Computed values

crystal; case; functional; remark; ω_harm [cm-1]; ν̃_harm with H replaced by ²H [cm-1]
amorphous SiO2 with 4.1 OH per nm²; band of the O-H stretch of weakly hydrogen-bonded OH bonded to Hf and Si (one mode per cell) at the reacting site before the step (O)2HfCl2* + H2O → (O)2HfCl(OH)* + HCl (earlier: HfCl4 binds at O-H and loses Cl as HCl, then the grafted group loses Cl as HCl to another O-H), 1.5 nm² cell; r2SCAN+rVV10; "such values missed their lab check in r2SCAN+rVV10; one small patch, and a learned potential made the glass"; 3645; 2654